Computed values

1. WRh2Co, (100)-oriented slab, about 8 Å thick ({0001} on the underlying hexagonal axes), with Ir for the outermost Co: PBEsol+DMFT largest screened d-shell local moment in the paramagnetic phase 0.513 Bohr magnetons, max. d-shell μ_inst 1.534 Bohr magnetons, quasiparticle mass renormalisation 1.335
2. ZrSc2RhCu2Al3 [Amm2, No. 38]: DFT (r2SCAN) atomic volume 16.8 A^3/atom
3. NiSe, (110) film, about 9 Å thick, with Te for the outermost Se: DFT (PBEsol) WF 4.53 eV
4. Nb5Ru [P4/mmm, No. 123], neutral Nb vacancy defect (Vac_Nb) (site 1 of 3), 24-atom cell: DFT (LDA) DOS within ~0.4 eV of E_F 0.876 states/eV per atom
5. Ag5Al7 [Pm, No. 6], neutral Al vacancy defect (Vac_Al) (site 1 of 5), 24-atom cell: DFT (r2SCAN) mean outward displacement of first-shell atoms from the defect site -0.033 Å, largest host-atom relaxation distance 0.071 Å
6. Ti2Nb3N5 [C2/m, No. 12]: BLYP (remark: doubtful: it includes the strain energy of another functional's geometry) heat of formation -1.42 eV/atom
7. MgScRhPt [F-43m, No. 216], (110) facet, 8.9 Å film: hybrid DFT (HSE06) (remark: doubtful: it includes the strain energy of another functional's geometry) γ_surf 1.55 J/m2
8. Ga2AlNAs2 [Cm, No. 8], neutral As vacancy defect (Vac_As) (next to 1 Al and 3 Ga), 36-atom cell: DFT (r2SCAN) DOS within ~0.4 eV of E_F 0.090 states/eV per atom
9. NbIr8 [I4/mmm, No. 139], (100) facet, 8.2 Å film: DFT (r2SCAN) WF 4.78 eV
10. ordered WS0.5Se1.5 [P3m1, No. 156], Cr at the W position (Cr_W) (site 4 of 4), 1 in 12: HISS calculated largest spacing between adjacent energy levels near the Fermi level 1.232 eV, calculated energy gap between occupied and unoccupied states 1.232 eV
11. Ge2PtSe2Te2, Sb substituting for Ge in a sheet, 1 in 10: hybrid DFT (HSE06) (remark: doubtful) WF 5.05 eV
12. InHS [P-1, No. 2], neutral interstitial Li (Li_i), 24-atom cell: HSE06+D3(BJ) calculated largest spacing between adjacent energy levels near the Fermi level 1.863 eV, calculated energy gap between occupied and unoccupied states 0.000 eV
13. GaBNP [Pmc2_1, No. 26], neutral P vacancy defect (Vac_P), 32-atom cell: hybrid DFT (HSE06) calculated largest spacing between adjacent energy levels near the Fermi level 1.267 eV, calculated energy gap between occupied and unoccupied states 0.000 eV
14. ordered Mg0.5Cd0.5S [Pmc2_1, No. 26]: DFT (PBEsol) calculated largest spacing between adjacent energy levels near the Fermi level 2.132 eV, calculated energy gap between occupied and unoccupied states 2.132 eV
15. Cd4SnGeO8 [C2/m, No. 12], neutral Ge self-interstitial (Ge_i), 28-atom cell, from the pure elements: DFT (PBEsol) defect formation enthalpy ΔH_f 1.29 eV
16. Y3Pd4Ga4 [C2/m, No. 12], neutral Pd vacancy defect (Vac_Pd) (6-fold site), 33-atom cell, from the pure elements: hybrid DFT (HSE06) (remark: doubtful: it includes the strain energy of another functional's geometry) defect formation enthalpy ΔH_f 2.33 eV
17. Sc2V3O8 [C2/m], (100) surface, 5.0 Å film: hybrid DFT (HSE06) calculated bandgap 0.79 eV
18. SmAgPb [P6_3mc, No. 186], (10-10) facet, 4.2 Å film: PBEsol+SOC largest single-site spin moment (m_max) 5.552 Bohr magnetons, maximum absolute local orbital moment 1.958 Bohr magnetons
19. Zr2PdSi2 [Immm], neutral Pd vacancy, 35-atom cell: hybrid DFT (HSE06) DOS within ~0.4 eV of E_F 0.488 states/eV per atom
20. NaLiZnTe2 [P3m1], (11-20) surface, 8.8 Å film: MS-B86bl conduction band minimum below the vacuum level 2.81 eV
21. Ba2ZnSn [P21/m], (010) surface, 9.6 Å film: DFT (r2SCAN) valence band maximum below the vacuum level 2.46 eV
22. Ti3TaIn2 [P4/mmm], (110) surface, 7.0 Å film: WC (remark: doubtful: it includes the strain energy of another functional's geometry) γ_surf 1.82 J/m2
23. Y8CoCu3S4 [Cm, No. 8]: DFT (r2SCAN) atomic volume 21.3 A^3/atom
24. Mo3VSe3Te5 [P3m1], neutral V-on-Mo antisite (site 2 of 3), 36-atom cell, from the pure elements: r2SCAN+rVV10 (remark: doubtful: it includes the strain energy of another functional's geometry) defect formation enthalpy ΔH_f -0.16 eV
25. Cs2SrCdAs2 [P-4m2, No. 115], Ge at the As position (Ge_As), 1 in 16: hybrid DFT (HSE06) lattice parameter along the a axis 5.020 Å, c-axis lattice parameter 8.650 Å, ⟨d_NN⟩ (dopant site, 4-fold coordination) 3.037 Å, relative change in volume per atom 0.431 %
26. VPt4 [I4/m, No. 87]: PET-OMAD-S (machine-learned potential) modulus of rigidity (Hill average) 99.27 GPa, Hill-averaged Young's modulus 265.9 GPa, single-crystal elastic constant C11 394.5 GPa, single-crystal elastic constant C12 196.2 GPa, single-crystal elastic constant C13 232.6 GPa, single-crystal elastic constant C33 371.5 GPa
27. Pt4NiCu11 [Fmmm, No. 69], neutral Cu vacancy defect (Vac_Cu) (site 3 of 5), 32-atom cell, from the pure elements: DFT (PBEsol) defect formation enthalpy ΔH_f 1.40 eV
28. Hf3Ti2C2N3 [Imm2, No. 44], (010) facet, 8.9 Å film: DFT (LDA) WF 3.08 eV
29. Hf2Ni2Si3 [P2_1/m, No. 11], As at the Si position (As_Si) (3-fold site), 1 in 12: DFT (r2SCAN) substitution energy E_sub 0.80 eV
30. Rh3Si [I4/mcm, No. 140], (101) facet, 6.5 Å film: DFT (r2SCAN) mean distance to the closest neighbouring atom 2.386 Å, distance between the top and bottom atomic planes of the slab 4.642 Å, shortest interatomic contact 2.334 Å
31. KRhTe2 [R-3m, No. 166], neutral interstitial O (O_i), 28-atom cell, from the pure elements: hybrid DFT (HSE06) (remark: doubtful: it includes the strain energy of another functional's geometry) defect formation enthalpy ΔH_f -1.65 eV
32. La6GeSe5 [C2/m], (010) surface, 6.4 Å film: DFT (PBEsol) WF 2.54 eV